Simulation summary

Formula	Symmetry	Case	Theory	Average volume per atom [Å3/atom]
Ga2Zn	Fm-3m	-	r2SCAN	18
ordered Cd0.5Zn0.5MnSe2	Pm	ε_biax = +3% in the (100) plane	PBE	27
SnFe2BaO6	R32	-	PBEsol	11
SnTi2Ba3O9	Pmm2	under uniaxial strain of +1.6% in the [100] direction	SevenNet-0 (machine-learned potential)	14